DFT results

| compound | system | theory | remark | lower bound on log10 of the ratio of the uptake rate on Cl-terminated Si to that on SiO2 at 150 °C | lower bound on log10 of the ratio of the uptake rate on Cl-terminated Si to that on SiO2 at 250 °C | lower bound on log10 of the ratio of the uptake rate on Cl-terminated Si to that on SiO2 at 350 °C | upper bound on log10 of the ratio of the uptake rate on Cl-terminated Si to that on SiO2 at 150 °C | upper bound on log10 of the ratio of the uptake rate on Cl-terminated Si to that on SiO2 at 250 °C | upper bound on log10 of the ratio of the uptake rate on Cl-terminated Si to that on SiO2 at 350 °C |
|---|---|---|---|---|---|---|---|---|---|
| Cl-terminated Si(100)-(2×1) (one Cl per dimer atom) vs. a-SiO2 (4.1 OH/nm²) | initial uptake of bis(cyclopentadienyl)ruthenium with no inhibitor, at 10 Pa precursor | transition-state theory on rev-vdW-DF2//r2SCAN+rVV10 (no better than guessing on published processes) | this method missed its lab check on sticking probabilities; first steps on ideal surfaces, not a film's selectivity; one patch of a glass that a learned potential made; the limits are for a further step that takes 1 s or no time; the slab has a lower form; this approach missed its lab check on selectivity; uptake on Cl-terminated Si may be too high | -32.7 | -27.5 | -24.2 | -24.3 | -20.7 | -18.2 |